r2SCAN gives CaLiGa3 [I-4m2, #119] (uniaxial strain ∥ [100]: -4.5%) a density of states within about 0.2 eV of the Fermi level of 0.327 states/eV per atom, an energy relative to the unstrained cell of 9.516 meV/atom and a uniaxial stress, positive in tension of -3.274 GPa.